Calculated properties

Zn$_7$MgSe$_8$ (F$\bar{4}$3m), $\mathrm{Pt_{Mg}}$ center, chemically ordered alloy | DD-RSH-CAM | d$_{NN}$(Pt–Se) at q = +1: 2.46 Å | Pt dopant offset from the lattice site at q = +1: 0.02 Å | d$_{NN}$(Pt–Se) at q = 0: 2.48 Å | Pt dopant offset from the lattice site at q = 0: 0.22 Å | d$_{NN}$(Pt–Se) at q = -1: 2.51 Å | Pt dopant offset from the lattice site at q = -1: 0.13 Å
Zn$_3$MgSe$_4$ (P$\bar{4}$3m), $\mathrm{Pt_{Mg}}$ center, chemically ordered alloy | DD-RSH-CAM | d$_{NN}$(Pt–Se) at q = +2: 2.42 Å | Pt dopant offset from the lattice site at q = +2: 0.02 Å | d$_{NN}$(Pt–Se) at q = +1: 2.47 Å | Pt dopant offset from the lattice site at q = +1: 0.00 Å | d$_{NN}$(Pt–Se) at q = 0: 2.46 Å | Pt dopant offset from the lattice site at q = 0: 0.27 Å